Computed values

| compound | case | method | remark | PAW-sphere p spin population of the atom [electrons] |
|---|---|---|---|---|
| GaN | Ca substituting for Ga adjacent to Sc substituting for Ga, charge +1, spin 1, about Cs symmetry, nucleus: N with 4 Ga at 1.93 to 1.96 Å, 2.89 Å from the atom with the most spin, mean of 2 alike | HSE | - | 0.051 |
| corundum (Al2O3) | Se substituting for O, charge +1, spin 1/2, about C2 symmetry, nucleus: O with 4 Al at 1.89 to 2.05 Å, 2.72 Å from the atom with the most spin, mean of 2 alike | HSE | this charge is never the stable one | 0.065 |